When the anatase phase of TiO2 (film orientation: (112), biaxial strain: +2%, SG: C2/c) is calculated with PBEsol (remark: not checked against measurements), the lowest Γ-point optical phonon frequency (24-atom cell, no LO-TO splitting) is 73 cm⁻¹ and the maximum optical phonon frequency at Γ (24-atom cell, LO–TO splitting neglected) is 791 cm⁻¹.

When tetragonal PtTl2 in No. 140 (r2SCAN-optimized geometry) is calculated with HSE06 + Boltzmann transport with a constant mean free path (remark: not checked against measurements), the three-axis-averaged transverse orbital Δρ/ρ(0) at Bℓ = 100 T nm (ℓ the mean free path) is 3.0 %, the three-axis-averaged transverse orbital Δρ/ρ(0) at Bℓ = 1000 T nm (ℓ the mean free path) is 74 %, the longitudinal orbital magnetoresistance Δρ/ρ at Bℓ = 100 T nm, averaged over three axes is 1.7 % and the longitudinal orbital magnetoresistance Δρ/ρ at Bℓ = 1000 T nm, averaged over three axes is 24 %.

We ran r2SCAN+rVV10 on Ca/Zr co-substituted wurtzite Al0.75Sc0.25N with cation-site fractions of 4.17% Ca and 4.17% Zr (no applied stress, one SQS realization with cell contents Al32Sc12Zr2Ca2N48) (remark: this method missed its lab check) and found that its squared thickness-mode coupling factor k_t² is 16.9 %.

We ran r2SCAN+rVV10 on an unsupported (110) thin film of fluorite-structured CeO2 (Fm-3m) with 8 cation layers (2 HF(ads) per side per cell, cell area 42 Å²) (remark: not checked against measurements; sensitive to the arrangement of H) and found that its ⟨q_Bader⟩ of cations in cation layer 7 (numbered from the higher-E_vac side) is 2.40 e and its ⟨q_Bader⟩ of cations in cation layer 8 (numbered from the higher-E_vac side) is 2.41 e.

We ran optB88-vdW//rev-vdW-DF2 on loss of a C atom from CCHC* to the Ru(10-11) surface, leaving CHC* + C* (remark: not checked against measurements) and found that its energy change of the surface reaction, each species adsorbed on its own is -0.78 eV.

When a rutile cell of 8 TiO2 formula units in which 1 Nd and 1 Ta occupy Ti sites (most stable ordering identified (P1), optimized at zero stress, undistorted rutile axes labeled so that a ≤ b) is calculated with PBEsol on r2SCAN+rVV10 geometries (remark: this method missed its lab check; functionals give different forms of the rutile cell), the ion-clamped dielectric constant in the a direction is 6.05, the clamped-ion permittivity along the b axis is 6.02 and the ε∞ (E ∥ c) is 7.05.

When antipolar o-Hf0.5Zr0.5O2 (Pbca) with 9.38% Ca cation substitution compensated by 4.69% vacancies on the O sublattice (no applied stress, one SQS realization with cell contents Zr15Hf14Ca3O61) is calculated with HSE06 on r2SCAN+rVV10 geometries (remark: not checked against measurements), the calculated energy band gap (counting any defect levels) is 5.34 eV.

When SiH2F on (131)-oriented C54 TiSi2 with a mixed Si/Ti terminating layer (crystal axes chosen so that a < b < c) is calculated with r2SCAN+rVV10//rev-vdW-DF2 (remark: the same calculation in rev-vdW-DF2 missed its lab check), the formation energy E_f with respect to gaseous HF, SiH4 and H2 is -2.90 eV.

When thermal ALD of CoSi2 on Si-terminated CoSi2(111) from Co(EtCp)2, then SiCl4, then H2 (doses: 10 Pa for 2 s then 100 Pa for 10 s then 100 Pa for 10 s, with 5 s purges) is calculated with a mean-field microkinetic model on rev-vdW-DF2 (worse than guessing on published processes) (remark: this model missed its lab check; growth from the precursor alone may be false; the model has no sink for the precursor's carbon, so any that stays limits growth; no growth of CoSi2, with solid C favoured; that may be false, as this functional puts deposition too far uphill; not yet steady), the net areal density of Co atoms added per cycle at 300 °C is 0.041 atoms/nm² and the net areal density of Si atoms added per cycle at 300 °C is 0.040 atoms/nm².

We ran r2SCAN on C interstitial at the (111) coherent twin boundary in cubic platinum in No. 225 (remark: not checked against measurements) and found that its minimum segregation energy over the fault sites (E_seg < 0 when bound) is -0.177 eV.

We ran PBE0-D3(BJ)//ωB97X-D3(BJ) on the gas-phase dissociative ionization e⁻ + Sn(allyl)Cl3 → SnCl3 + allyl⁺ + 2 e⁻ (remark: not checked against measurements) and found that its thermochemical threshold Eth(0 K) is 10.29 eV.

When siloxane-bridged α-quartz SiO2(0001) with 0.7 HCl/nm² adsorbed on the bare surface (in-plane supercell area: 1.44 nm2) is calculated with r2SCAN+rVV10 (remark: a rebuilt layer, which a real surface needn't reach), the mean net atomic charge (Bader) of added H with 1 O neighbors is 0.64 e and the d_H-O (avg.), added H bound to 1 O is 0.972 Å.

When adsorbed atomic C on Si-terminated IrSi(011) (cell with b < a < c) is calculated with optB88-vdW//rev-vdW-DF2 (remark: the same calculation in rev-vdW-DF2 missed its lab check), the ΔEf [CH4(g)/H2(g) reference] is 2.98 eV.

We ran r2SCAN on cubic ruthenium aluminide in No. 221 (relaxed [111] tensile loading at a fixed hydrostatic pressure of 8 GPa, with the pressurized crystal as the stress and strain reference) (remark: run without spin, though a magnetic state lies lower at the highest stress; past the first instability in r2SCAN) and found that its lowest phonon frequency at 15% tensile strain (small-supercell wavevectors, translational modes excluded, negative if imaginary) is -1.68 THz.

We ran ωB97X-D3(BJ) on gaseous CoF4 (name: cobalt tetrafluoride) and found that its zero-point energy is 0.240 eV, its harmonic frequency of the softest vibrational mode is 180 cm⁻¹ and its highest harmonic vibrational frequency is 735 cm⁻¹.

When SrNiGe in Pnma (r2SCAN structure, axes b < a < c) is calculated with HSE06 + Boltzmann transport with a constant relaxation time (remark: the same calculation in r2SCAN missed its lab check on Hall coefficients for a constant mean free path; so anisotropic that a polycrystal's value can lie far from the mean), the ordinary RH at 295 K (H ∥ a, low-field limit, negative if electron-like) is -3.63 ×10⁻¹⁰ m³/C, the ordinary RH (B ∥ b, B → 0, 295 K) is 3.64 ×10⁻¹⁰ m³/C, the initial slope dρ_H/dB of the ordinary Hall resistivity at 295 K for B ∥ c (negative if electron-like) is -5.43 ×10⁻¹⁰ m³/C and the directionally averaged low-field Hall coefficient R0 at T = 295 K is -1.80 ×10⁻¹⁰ m³/C.

When F at O's lattice site in an m-ZrO2(010) stack between TiN(001) electrodes (2.0 Å from the outermost electrode layer at interface 1, site with 1 Ti + 2 Zr nearest neighbours, areal density 9.2×10¹³ cm⁻²) is calculated with HSE06 (remark: one site in one model), the number of electrons the electrode gains from the defect, from Bader analysis is 0.34 and the qB(F), the net Bader charge is -0.82 e.

We ran r2SCAN on the (101) surface of MoSi2 in I4/mmm (C11b structure, 17.8 Å slab, relaxed in the 1×1 cell, cut between atomic planes 0.98 Å apart, with Si outermost on both sides, for the outermost Si atom) and found that its outward displacement from the ideal bulk position is -0.17 Å, its magnitude of the lateral shift from the unrelaxed bulk position is 0.10 Å, its Bader effective charge Q is -0.13 e and its minimum Si-Si distance is 2.503 Å.

We ran ωB97M-V//PBE0-D3(BJ) on the gas-phase reaction AlCl2(NiPr2) → AlCl2 + NiPr2 (remark: not checked against measurements) and found that its bond strength as the dissociation enthalpy at T = 298 K is 389.0 kJ mol⁻¹, its free energy change ΔG for the reaction at 298 K, 1 bar is 330 kJ mol⁻¹, its free energy change ΔG for the reaction at 500 K, 1 bar is 288 kJ mol⁻¹ and its free energy change ΔG for the reaction at 700 K, 1 bar is 248 kJ mol⁻¹.

When a surface Hf atom (bonded to 3 O and 4 F, and to O of the adsorbate; 2.2 Å below the adsorbate-free surface's top heavy atom) beside intact adsorbed RuO4 on fluorinated monoclinic HfO2(-111) surface (18.3 F/nm²) (θ = 0.76 nm⁻²) is calculated with r2SCAN ΔSCF on r2SCAN+rVV10 geometries (remark: its lab check passed, but had no case like this; the surface is metastable, as it has a lower form; a bond of the surface opens; less sure for a transition metal in a compound), the XPS chemical shift of Hf 4f7/2 from the substrate component is 1.03 eV, the Hf 4f7/2 XPS shift due to initial-state effects, measured from the substrate's own peak is 0.82 eV and the Hf 4f7/2 core-level shift from the substrate line (final-state part only) is 0.21 eV.

When the reaction of adsorbed RhF6 with adsorbed SiI3 to form adsorbed RhF5 and SiFI3 on silicon-terminated RhSi(011) (MnP-type structure with b < a < c) is calculated with harmonic transition-state theory on rev-vdW-DF2 (remark: this method missed its lab check on barriers; only an estimate, as no saddle converged; a reactant or product has no intact minimum; further bonds break past the saddle), the log10(k_rev/s⁻¹) at 300 °C, per site at unit coverages is -2.2.

When the reaction O-H* + Hf(OiPr)4 → O-Hf(OiPr)3* + iPrOH (Hf(OiPr)4 = tetraisopropoxohafnium) on non-crystalline Al2O3 with 7.2 surface OH groups per square nanometer (2.22 nm² slab cell, gas phase at 10 Pa) is calculated with transition-state theory on rev-vdW-DF2//r2SCAN+rVV10 (remark: this method missed its lab check on sticking probabilities; a higher saddle may lie on the way; an upper limit; includes a surface proton's move; no saddle was found; one patch of a glass that a learned potential made; the slab has a lower form), the log₁₀ of the net reaction rate per surface site (s⁻¹) at 150 °C, side reactions ignored is 4.1, the log₁₀ of the net reaction rate per surface site (s⁻¹) at 250 °C, side reactions ignored is 4.1, the log₁₀ of the net reaction rate per surface site (s⁻¹) at 350 °C, side reactions ignored is 4.0 and the log₁₀ of the net reaction rate per surface site (s⁻¹) at 450 °C, side reactions ignored is 4.0.

We ran HSE06 on an O dangling bond (backed by one Si) near the interface of SiO2 on Si(001) under 1.5% biaxial compression (5.4 Å into the amorphous SiO2 from interface 1) (remark: one site in one model; this method missed its lab check) and found that its isotropic O-17 hyperfine coupling constant of the atom with the largest spin density, charge state 0 is -35.5 MHz.

When substitutional manganese on the zinc site in zinc oxide (spin-polarized, total moment 4 μB at charge state +1 and 5 μB at charge state 0) is calculated with HSE06 (remark: the carrier changes its orbital on the way; from an extrapolated curve; such barriers missed their lab check, and real ones can be far lower), the classical electron capture barrier at charge +1 from the configuration coordinate diagram is 0.01 eV and the classical h⁺ capture barrier (CCD curve crossing, q_initial = 0) is 0.00 eV.

When a Ga atom (bonded to 4 O at 1.83 to 1.87 Å) (the lower in coupling of 2 such) in InGaZnO4 in a low-density amorphous state at 4.75 g/cm³ (non-defective cell, melt-quench realization 5) is calculated with HSE06 on r2SCAN geometries (remark: such values missed their lab check; a learned potential made the glass), the ⁷¹Ga quadrupolar coupling constant C_Q is -10.5 MHz.

When the gas-phase dissociative ionization e⁻ + SiCl3 → SiCl2⁺ + Cl + 2 e⁻ is calculated with PBE0-D3(BJ)//ωB97X-D3(BJ) (remark: not checked against measurements), the thermochemical threshold Eth(0 K) is 12.45 eV.

We ran LAK + Boltzmann transport with a constant relaxation time on tetragonal Ge2Ni2Sr in No. 139 (r2SCAN-optimized geometry) (remark: the same calculation in r2SCAN missed its lab check on Hall coefficients for a constant mean free path) and found that its ordinary RH at 295 K (H ∥ a, low-field limit, negative if electron-like) is 1.76 ×10⁻¹⁰ m³/C, its initial slope dρ_H/dB of the ordinary Hall resistivity at 295 K for B ∥ c (negative if electron-like) is 0.362 ×10⁻¹⁰ m³/C and its directionally averaged low-field Hall coefficient R0 at T = 295 K is 1.30 ×10⁻¹⁰ m³/C.

When a bilayer of H-WSTe (Te-W-S from the bottom) on WSe2 in AbA BcB stacking (bottom-up stacking notation, uppercase anions, strained into a commensurate 1×1 cell) is calculated with optB86b-vdW (remark: not checked against measurements), the electrostatic potential jump from the vacuum below to the vacuum above is -1342.0 mV, the in-plane rigid-layer mode frequency is 13.0 cm⁻¹ and the interlayer breathing mode frequency in the rigid-layer approximation is 24.5 cm⁻¹.

When tetrakis(dimethylamido)hafnium adsorbed on a full inhibitor layer of aniline (bound by aniline → C6H6N* + ½ H2; 2.6 per nm²), less one molecule per cell, on clean Mo(110) (1.54 nm² slab cell, gas phase at 10 Pa) is calculated with transition-state theory on optB88-vdW//r2SCAN+rVV10 (remark: not checked against measurements; with estimated vibrations), the log10(equilibrium coverage) of the molecularly adsorbed species at 250 °C, as a fraction of sites and with reactions neglected is -5.0.

When gaseous Hf(OH)⁻ (triplet, anion of: hydroxohafnium) is calculated with B2GP-PLYP-D3(BJ)//ωB97X-D3(BJ) (remark: the singlet is spin-contaminated, so the true gap is probably about twice this; more diffuse functions might bind the anion more; the ion is at best metastable), the relative electronic energy of the singlet (triplet = 0) is 0.10 eV.

When the etch step (*Si)3Si• + CH3Cl(g) → (*Si)3SiCl + CH3(g) (the dangling bond taking Cl from CH3Cl) on Si(111) with one F on each top Si atom (in-plane supercell area: 1.15 nm2) is calculated with transition-state theory on RPBE//r2SCAN+rVV10 (remark: r2SCAN+rVV10 missed its lab check on barriers; semilocal DFT tends to lower or remove radicals' barriers), the log10 of the gas-surface reaction rate per open site in s⁻¹ at 1 Torr and 25 °C, gas phase as the initial state is -2.2, the log10 of the gas-surface reaction rate per open site in s⁻¹ at 1 Torr and 250 °C, gas phase as the initial state is 0.1 and the log10 of the gas-surface reaction rate per open site in s⁻¹ at 1 Torr and 600 °C, gas phase as the initial state is 1.6.

We ran optB88-vdW//r2SCAN+rVV10 on an inhibitor layer of isopropanol (bound by iPrOH → C3H7O* + ½ H2) on clean W(110) (1.48 nm² periodic slab model) (remark: r2SCAN+rVV10 missed its lab check on layers' densities and losses) and found that its reaction energy per added molecule from 0 to 0.7 per nm² is -1.84 eV, its reaction energy per added molecule from 0.7 to 1.3 per nm² is -1.90 eV, its reaction energy per added molecule from 1.3 to 2 per nm² is -1.88 eV, its reaction energy per added molecule from 2 to 2.7 per nm² is -1.79 eV, its reaction energy per added molecule from 2.7 to 3.4 per nm² is -1.56 eV and its reaction energy per added molecule from 3.4 to 4 per nm² is -1.14 eV.